r2SCAN+rVV10 gives In₂LiCsBr₈ in R32, no. 155 a theoretical E_g^dir of 3.27 eV.